Simulation summary

According to DFT-r2SCAN, alpha-Al2O3 (R-3c) has a density of 3.99 g/cm³ and a cohesive energy of 6.45 eV/atom. Experiment gives Al2O3 (R-3c) a density of 3.97 g/cm³ (α (corundum), 298 K) and a cohesive energy of 3052 kJ/mol, or 6.326 eV per atom (α, 0 K, from formation enthalpies).
At the r2SCAN+rVV10 level, the hexagonal AlAuTi (112̄4) surface (P6₃/mmc, #194) shows a work function of 4.22 eV.